Calculated properties

[GFN1-xTB (tight binding)] orthorhombic Ti₈CN₃ in #21: energy of mixing from Ti2N and Ti2C in the I41/amd structure = -9.039 meV/atom